Calculated properties

| crystal | space group | system | functional | remark | result |
|---|---|---|---|---|---|
| Zr<sub>4</sub>MoN<sub>3</sub> | No. 194 | - | mBEEF | - | density of electronic states g(E) within roughly 0.4 eV on either side of the Fermi level 0.526 states/eV per atom |
| MoCo<sub>2</sub>Al | No. 225 | udud magnetic order | LDA | doubtful | density of electronic states g(E) within roughly 0.4 eV on either side of the Fermi level 1.272 states/eV per atom; energy referenced to the solution from a parallel initial spin alignment 25.19 meV per Co atom |
| Ta<sub>4</sub>WCr<sub>3</sub>N<sub>4</sub> | No. 38 | - | r²SCAN | - | density of electronic states g(E) within roughly 0.4 eV on either side of the Fermi level 0.312 states/eV per atom |
| CaSn2Cd3O6 | P4mm | on the lattice of CaSn2Zn3O6 | rev-vdW-DF2 | - | density of electronic states g(E) within roughly 0.4 eV on either side of the Fermi level 0.287 states/eV per atom |
| PbAg<sub>2</sub>IrF<sub>8</sub> | No. 10 | - | LDA | - | density of electronic states g(E) within roughly 0.4 eV on either side of the Fermi level 0.534 states/eV per atom |
| W4CoGaS8 | F-43m | - | r²SCAN | - | density of electronic states g(E) within roughly 0.4 eV on either side of the Fermi level 0.523 states/eV per atom |
| Sc<sub>3</sub>Ni<sub>2</sub>Cu | No. 164 | ε<sub>biax</sub> = -2.4% in the (0001) plane | HSE06 | - | density of electronic states g(E) within roughly 0.4 eV on either side of the Fermi level 0.516 states/eV per atom; E<sub>strain</sub> 10.48 meV per atom; average in-plane normal stress (+ tensile, − compressive) -4.270 GPa |
| TaPtSi | No. 62 | (001) biaxial strain, ε<sub>∥</sub> = +1.5%, ε<sub>⊥</sub> = 0 | HSE06 | - | density of electronic states g(E) within roughly 0.4 eV on either side of the Fermi level 0.396 states/eV per atom; E<sub>strain</sub> 10.73 meV per atom; average in-plane normal stress (+ tensile, − compressive) 7.382 GPa |
| RbLi2CrO4 | I-42m | no spin | v2-sregTM | - | density of electronic states g(E) within roughly 0.4 eV on either side of the Fermi level 0.654 states/eV per atom |
| V<sub>2</sub>Ta<sub>3</sub>Nb<sub>2</sub>C<sub>7</sub> | No. 160 | uniaxial strain ∥ [0001]: +1.6% | r²SCAN | - | density of electronic states g(E) within roughly 0.4 eV on either side of the Fermi level 0.396 states/eV per atom; E<sub>strain</sub> 3.860 meV per atom; σ (uniaxial, tension positive) 7.269 GPa |
| Ni<sub>3</sub>GeSi<sub>2</sub> | No. 25 | [001], [100] shear strain component = +4.5% | PBEsol | - | density of electronic states g(E) within roughly 0.4 eV on either side of the Fermi level 0.300 states/eV per atom; E<sub>strain</sub> 8.484 meV per atom; τ<sub>shear</sub> 5.024 GPa |
| C14 YOs2 | P63/mmc | +3.6% biaxial strain in the (0001) plane, other dimensions held | r²SCAN+rVV10 | - | density of electronic states g(E) within roughly 0.4 eV on either side of the Fermi level 0.991 states/eV per atom |